Calculated properties

- clean β-Si3N4(0001) surface, N atom (bonded to 2 C and Zr, and to Si of the surface; one of 3 alike) of intact adsorbed Zr(NEtMe)4, adsorbed at a surface density of 0.67 × 10¹⁴ per cm²: r2SCAN on r2SCAN+rVV10 geometries (remark: the surface is metastable, as it has a lower form; partly dissociated, with a bond stretched by over 18%) Bader effective charge of nitrogen in the ground state -1.49 e, atoms-in-molecules (AIM) charge on N with the core vacancy present and its charge counted -1.31 e, ΔN_Bader of the adsorbate (core-hole state minus ground state, overestimates charge transfer) 0.22, highest minus lowest initial-state N 1s core-level shift (CLS) among like atoms 0.09 eV